{"formula": "CuO", "sg": "P42/mmc", "case": "+2.25% (110) biaxial strain, out-of-plane dimension fixed", "xc": "r²SCAN", "mean distance to the nearest neighbour [Å]": 1.968, "shortest distance from Cu to its first shell of neighbours [Å]": 1.968, "longest distance from Cu to its first shell of neighbours [Å]": 1.968}
{"formula": "Mg3La3Pt2Zn", "sg": "P-62m", "xc": "GGA-PBEsol", "volume [Å³/atom]": 23.1}
{"formula": "Ni3Ga", "sg": "I4/mmm", "xc": "HSE", "remark": "doubtful: the average over energy may be far from the value at the Fermi level itself, and can even change the other way", "density of states within about 0.2 eV of the Fermi level [states/eV per atom]": 0.467}
{"formula": "SnZnGe2O6", "sg": "R3", "xc": "MS2", "theoretical smallest direct gap [eV]": 2.661}
{"formula": "Mg2SnO4", "sg": "C2/m", "xc": "OFR2", "theoretical smallest direct gap [eV]": 2.937}
{"formula": "SrBiPO6", "sg": "P312", "xc": "SevenNet-0 (machine-learned potential)", "lowest optical phonon at the zone centre (negative if imaginary) [cm⁻¹]": 86.80}
{"formula": "NbVI6", "sg": "P-31m", "xc": "DFT-LDA", "net moment [μB/atom]": 0.35}
{"formula": "Fe2Rh8Zn2SnPb3", "sg": "I4/mmm", "xc": "GGA-PBEsol", "density of states within about 0.4 eV of the Fermi level [states/eV per atom]": 0.698, "spin polarisation near the Fermi level [%]": -55.23, "largest spin moment on one atom [μB]": 3.170}
{"formula": "TaWNb2S8", "sg": "P3m1", "xc": "HSE06+D3(BJ)", "volume [Å³/atom]": 17.9}
{"formula": "C4H4N6S5", "sg": "P21/c", "xc": "DFT-LDA", "theoretical smallest direct gap [eV]": 1.032}
{"formula": "Cs4ZnCdSb2H2", "sg": "Pm", "xc": "HSE", "theoretical smallest direct gap [eV]": 1.914}
{"formula": "Na2AgTlF6", "sg": "R3", "xc": "r²SCAN", "mean electron mass [m_e]": 0.62}